Calculated properties

AgMnTiS4 (space group Imma, no. 74), Cu_Ag center, 1/4 substitution; vdW-DF2; mean density of states in a window of roughly ±0.4 eV centred on E_F 0.599 states/eV per atom; M_tot per cell 0.005 Bohr magnetons; maximum spin magnetic moment on a single atom 2.597 Bohr magnetons
Ba2ZnAl (space group R3m); LDA; mean density of states in a window of roughly ±0.2 eV centred on E_F 1.204 states/eV per atom; Fermi-surface average of v_F 2.172 10⁵ m/s
NbTi2C3 (space group P-3m1), (10-10) surface, 10.7 Å film; r²SCAN; work function φ 4.05 eV
ordered Ni3Si0.5Ge0.5 (space group Fm-3m, no. 225); PBEsol; calculated E_gap 0.00 eV